With PBEsol on HSE06 geometries, we obtain for Ta on Hf's site next to interstitial H in HfO2 in Pca21 (charge -1, spin 1/2, about C1 symmetry, nucleus: Hf with 7 O at 2.04 to 2.25 Å, 3.4 Å from the atom with the most spin) (remark: the electron may be partly the host's own) a net unpaired spin inside the atomic Voronoi polyhedron of 0.013 electrons.